DFT results

Q: What does DFT-r2SCAN give for the (112) PrRu2Si2 surface (space group #129)?
A: The surface energy is 1.62 J/m².

Task: estimate the DFT-HSE06 result for O4PbTi (space group #13).
Answer: calculated band gap 3.04 eV

Task: estimate the DFT-r2SCAN result for NdPbGe (space group Cmcm).
Answer: volume 26.9 Å³ per atom

Task: estimate the DFT-r2SCAN result for tetragonal inverse spinel Mg2O4Sn.
Answer: volume 11.5 Å³ per atom

Task: estimate the DFT-r2SCAN result for the (30-31) D019 Al3Y surface.
Answer: surface energy 1.29 J/m²

Q: What does DFT-r2SCAN give for Cu4Hf3O8 (space group R-3m)?
A: The net magnetic moment is 0.00 μB per atom.

Task: estimate the DFT-HSE06 result for O6RuY2 (space group #14).
Answer: calculated least direct gap 1.35 eV and calculated band gap with spin-orbit coupling 1.25 eV

Q: What does DFT-PBEsol give for Cd3F18Y4 (space group #217)?
A: The volume is 12.1 Å³ per atom.